Calculations on tetragonal Rb2ReBr5F (space group I4mm) with r2SCAN+rVV10 yield an in-plane (ab) electron effective mass of 6.5 m_0.
Calculations on orthorhombic C12H22N4O2 (space group Fdd2) with r2SCAN+rVV10 yield a c-axis electron effective mass of 1.8 m_0 and an electron effective mass along the a axis of 32 m_0.